Within r2SCAN meta-GGA, a neutral Ti vacancy in TiVN (P3m1) (27-atom cell) is found to have a mean outward relaxation of the nearest neighbours around the defect of 0.088 Å and a maximum atomic displacement in the host lattice of 0.090 Å.
Within r2SCAN meta-GGA, Zr3Pd2Al (No. 123) is found to have a calculated energy band gap of 0.00 eV.
TaRuCoGa (No. 216) was studied in DFT (PBEsol), where its DOS near E_F (about ±0.2 eV) equals 0.520 states/eV per atom, its mean magnitude of the group velocity on the Fermi surface equals 2.725 10⁵ m/s, its electron spin polarization in an energy window around E_F equals 56.23 %, its isotropic shear modulus μ (Hill approximation) equals 71.75 GPa, its Young's modulus (Voigt–Reuss–Hill average) equals 195.7 GPa and its elastic modulus C11 equals 287.6 GPa.
TaW2MoN4 (P-6m2) was studied in DFT (PBEsol), where its bulk elastic modulus equals 391 GPa.
Neutral nickel on the cadmium site in LuNi4Cd (No. 216) (24-site supercell) was studied in HSE06 hybrid DFT, where its DOS near E_F (about ±0.4 eV) equals 0.531 states/eV per atom.
A neutral Sn vacancy in MgSnO2 (Aem2) (32-atom cell, from the pure elements) was studied in HSE06+D3(BJ) (remark: doubtful: it includes the strain energy of another functional's geometry), where its defect formation enthalpy ΔH_f equals 0.58 eV.
Lutetium at the cerium position in CeNi2Al3 (No. 191) (substitution level 1/6) was studied in r2SCAN meta-GGA, where its substitution energy E_sub equals -0.10 eV.
Sodium at the tin position in Cr3Si-type Mo3Sn (substitution level 1/8) was studied in HSE06 hybrid DFT, where its substitution energy E_sub equals 3.57 eV.
Within DFT (PBEsol), a (100)-oriented Ti2Co2Cu surface (No. 127) (film 6.7 angstroms in thickness) is found to have an E_vac − E_F of 3.78 eV.
Carbon at the boron position in SrIr2B2 (No. 70) (substitution level 1/12) was studied in r2SCAN meta-GGA, where its DOS near E_F (about ±0.4 eV) equals 0.190 states/eV per atom.
Mn2CoIrNi5 (No. 8) was studied in DFT (PBEsol), where its reflectance at 589 nm equals 69.77 %, its real refractive index (589 nm) equals 3.037, its real refractive index (193 nm) equals 1.115 and its extinction coefficient k at 193 nm equals 2.002.
Within DFT (PBEsol), gold at the magnesium position in Mg2ZrO4 (No. 141) (substitution level 1/8) (remark: doubtful) is found to have a M_tot per cell of 0.500 μ_B and a maximum spin magnetic moment on a single atom of 0.243 μ_B.
A neutral native strontium interstitial in SrRuAlO6 (No. 149) (27-atom supercell, referenced to the pure elements) was studied in DFT (PBEsol), where its defect formation enthalpy ΔH_f equals -4.63 eV.
Within SevenNet-l3i5 (machine-learned potential), neutral indium on the aluminum site (site 3 of 3) in InAl5 (No. 123) (54-atom supercell, In-rich conditions) is found to have a defect formation enthalpy ΔH_f of 0.25 eV.
YSc5Ga6O18 (No. 143) was studied in HSE06 hybrid DFT, where its density ρ equals 5.076 g/cm³, its average nearest-neighbor distance equals 1.968 Å, its cell length a equals 5.778 Å, its unit-cell edge length c equals 11.54 Å, its mean Y–neighbor distance (7 nearest neighbors) equals 2.294 Å and its mean Sc–neighbor distance (7 nearest neighbors) equals 2.198 Å.
A thin (100)-oriented layer of BaZnAl3 (ca. 13 Å thick, outermost zinc exchanged for gallium) was studied in DFT (PBEsol), where its DOS near E_F (about ±0.2 eV) equals 0.420 states/eV per atom.
Within r2SCAN meta-GGA, Ru2Al11Pb (Imm2) (close pair) is found to have a closest separation of the Pb atom pair of 2.938 Å.
A neutral Ni-on-Si antisite (site 2 of 2) in RuCoNi2Si8 (I4/mmm) (24-atom cell) was studied in mBEEF, where its DOS near E_F (about ±0.4 eV) equals 0.365 states/eV per atom.
Within r²SCAN+SOC, a neutral carbon vacancy in Sc4GaC2Sb (No. 187) (32-atom supercell, referenced to the pure elements) (remark: doubtful: it includes the strain energy of another functional's geometry) is found to have a defect formation enthalpy ΔH_f of 2.01 eV.
a (110)-oriented CoNiGe surface (No. 26) (film 10.0 angstroms in thickness) was studied in DFT-LDA, where its calculated energy band gap equals 0.00 eV.
Ga2AlB2P5 (Cm) was studied in DFT (PBEsol), where its average electron effective mass equals 0.34 m0.
a (001)-oriented Ca2Ni surface (No. 63) (film 7.9 angstroms in thickness) was studied in HSE06 hybrid DFT, where its E_vac − E_F equals 2.62 eV.
Within r²SCAN+SOC, Ca2LaZn2Ga2 (No. 166) is found to have a DOS near E_F (about ±0.4 eV) of 0.493 states/eV per atom.
A neutral C interstitial in Y8GeAs3Te3 (R-3m) (30-atom cell, from the pure elements) was studied in r²SCAN+SOC (remark: doubtful: it includes the strain energy of another functional's geometry), where its defect formation enthalpy ΔH_f equals -0.52 eV.
Within N12, Cs2SiH6 (No. 225) is found to have an average electron effective mass of 0.45 m0.
A neutral Pd vacancy (next to 10 Pd and 3 Si) in Pd5Si (Cmcm) (36-atom cell) was studied in r2SCAN meta-GGA, where its DOS near E_F (about ±0.4 eV) equals 0.668 states/eV per atom.
ordered NbAs0.375P0.625 (No. 25) was studied in r²SCAN+SOC, where its DOS near E_F (about ±0.4 eV) equals 0.251 states/eV per atom.
P substituting for Ge in alpha-quartz GeO2 (P3121) (1 in 9) was studied in r2SCAN meta-GGA, where its cell length a equals 4.975 Å, its unit-cell edge length c equals 5.652 Å, its average distance from the impurity site to the 4 nearest atoms equals 1.545 Å and its volume change per atom equals 0.164 %.
LaNiP (P63/mmc) was studied in GAM, where its DOS near E_F (about ±0.4 eV) equals 0.715 states/eV per atom.
Lead at the aluminum position in K2AlH5 (No. 123) (substitution level 1/4) was studied in r²SCAN+rVV10 (remark: doubtful: the moment doesn't fit the electron count, so bands are partly filled on this k-mesh), where its M_tot per cell equals 0.852 μ_B and its maximum spin magnetic moment on a single atom equals 0.095 μ_B.
Within DFT (PBEsol), Mg2Ni3As (No. 194) is found to have an elastic modulus C33 of 280.2 GPa, an elastic modulus C44 of 62.29 GPa, a ν_H of 0.265, a polycrystalline longitudinal sound velocity of 6.084 km s⁻¹, a S-wave velocity of the polycrystalline material of 3.440 km s⁻¹ and a θ_D from the mean sound velocity of 481.1 K.
ordered Cd0.2Hg0.8Se0.3S0.1Te0.6 (No. 6) was studied in PET-MAD-S 1.6 (machine-learned potential), where its formation energy from the elements equals -0.28 eV/atom.